{"compound": "Na₄BaCl₆", "space_group": "No. 63", "system": "T = 300 K", "method": "r2SCAN+rVV10", "phonon frequency at which cumulative κ_lat reaches 50% of the total [cm^-1]": 56, "phonon frequency at which cumulative κ_lat reaches 90% of the total [cm^-1]": 141}